crystal & method & radius of the largest empty sphere, measured to the nearest nucleus [Å] \\
\hline
non-symmetric 77° grain boundary on (1 0 0)_1/(3 2̄ 6)_2 in NiSi of the MnP type & DFT-r2SCAN & 2.16 \\